Calculated properties

- InGaZnO4 in a low-density amorphous state at 4.75 g/cm³, O atom (bonded to 4 Zn; 3.78 Å from the defect) at interstitial H (charge +1; as a hydroxyl; nearest metals In at 2.6 Å, In at 2.7 Å, Zn at 3.0 Å, Zn at 3.6 Å and Zn at 3.8 Å): DFT-r2SCAN (remark: such values missed their lab check; a learned potential made the glass) quadrupole coupling C_Q of ¹⁷O 1.82 MHz, field-gradient asymmetry η 0.11